Formula; Symmetry; System; Method; Remark; Result; expt.
amorphous mixed oxide of indium, gallium and zinc in the atomic proportions 2:3:1; -; "O atom (bonded to 2 In and 1 Ga; 2.12 Å from the defect) at an O vacancy (charge +2; the missing O was bonded to 1 In and 2 Ga; nearest metals In at 2.2 Å, Ga at 2.2 Å, Ga at 2.3 Å, In at 3.4 Å and Zn at 3.4 Å)"; r²SCAN; "such values missed their lab check; a learned potential made the glass"; "quadrupole coupling C_Q of ¹⁷O 5.70 MHz; field-gradient asymmetry η 0.74"; -
orthorhombic CuS; Cmcm; r2SCAN structure, axes a < b < c; PBEsol + Boltzmann transport with a constant mean free path; not checked against measurements; "transverse orbital magnetoresistance Δρ/ρ (averaged over three axes, with field times mean free path at 100 T nm) 0.76 %; transverse orbital magnetoresistance Δρ/ρ (averaged over three axes, with field times mean free path at 1000 T nm) 27 %; longitudinal orbital magnetoresistance Δρ/ρ (averaged over three axes, with field times mean free path at 100 T nm) 0.52 %; longitudinal orbital magnetoresistance Δρ/ρ (averaged over three axes, with field times mean free path at 1000 T nm) 5.8 %"; -
a rearranged form of hydroxylated hexagonal La2O3(0001), with OH, after replacing 0.8 OH per nm² by F; -; 1.20 nm² cell; r2SCAN+rVV10; -; number of broken back bonds in the cell 0.0; -
Al(C2H5)3Cl* → Al(C2H5)3* + Cl* on the Al-terminated Al3Ta(110) surface; -; -; optB88-vdW//rev-vdW-DF2; this method puts whole depositions too far uphill; reaction energy (each species adsorbed separately) -0.12 eV; -
reaction 3 Rh(Me-amd)(CO)2(g) + 4/3 Si3H8(g) → Rh3Si4(s) + 3/2 CH3CHNCH3(g) + 3/2 CH3NCCH2(g) + 3 HCN(g) + 6 CO(g) + 25/3 H2(g); -; Me-amd: N,N'-dimethylacetamidinate; CCSD(T) with measured sublimation enthalpies and rev-vdW-DF2's formation energy of the solid; -; reaction enthalpy at 298 K 1.25 eV; -
polar orthorhombic (Pca21) Hf0.5Zr0.5O2 with Ca on 6.25% of the cation sites and W on 6.25% of the cation sites; -; stress-free, Hf14Zr14Ca2W2O64 SQS supercell, one configuration; DFT-LDA; -; "mean static permittivity (at fixed strain) 23.9; static permittivity along the long axis a (at fixed strain) 21.1; static permittivity along b (at fixed strain) 26.4; static permittivity along the polar axis c (at fixed strain) 24.3"; -
Si•(Si₂Ge) dangling bond near the SiO2/Si0.75Ge0.25(110) interface with the Si0.75Ge0.25 held to the Si in-plane lattice; -; 0.8 Å into the Si0.75Ge0.25 from interface 2, total charge 0, reaction: Si• + H2 → Si-H + H; RPBE; "one path at one site in one model; the released atom ends up bonded, not free; the same calculation in HSE06 missed its lab check"; "forward barrier 0.87 eV; reverse barrier 0.26 eV; reaction energy (final less initial state) 0.61 eV"; -
hydroxylated monoclinic ZrO2(-111), with 4.5 bridging OH per nm²; -; "bis(ethylcyclopentadienyl)ruthenium adsorbed on a full inhibitor layer of butylphosphonic acid (bound by BuPO3H2 + OH* → PC4H10O3* + H2O; 4.5 per nm²), 1.33 nm² cell"; ωB97M-V//r2SCAN+rVV10; "not checked against measurements; the reference layer relaxed to a lower form"; molecular adsorption energy (negative if bound) -0.98 eV; -
4-atom Ti cluster on the Cu(111) surface; -; lowest-energy 2D structure, lying flat; r2SCAN+rVV10; -; "shortest Ti-Ti distance within the cluster 2.55 Å; shortest distance to a surface Cu atom 2.52 Å; net Bader charge on the cluster 2.34 e; net Hirshfeld spin moment on the cluster 0.7 μB; adhesion energy against the free cluster frozen in this shape (positive if bound) 9.53 eV"; -
polar Pca2₁ phase of HfO2 with 3.12 cat.% Ba and compensating vacancies on 1.56% of O sites; -; in-plane lattice fixed to the polar phase's (111) plane at -1% biaxial strain, most stable orientation of this phase, one Hf31BaO63 special quasirandom structure; r2SCAN+rVV10; not checked against measurements; energy relative to the polar Pca21 film 0.0 meV per formula unit; -
gaseous Mo(C4H6)⁻; -; sextet, anion of: (butadiene)molybdenum; ωB97X-D3(BJ); a ground state's spin is unsure; zero-point energy 2.299 eV; -
2H-AlN; -; silicon incorporated on the nitrogen sublattice, total magnetic moment 2 μB for q = +1 and 1 μB for q = 0; HSE; -; "transition level above valence band (+1/0) 2.26 eV; transition level below conduction band (+1/0) 3.33 eV"; AlN (P63mc): defect level below the conduction band = 60 meV (for Si, donor), defect level below the conduction band = 250 meV, or 0.25 eV (for Si, donor, activation energy)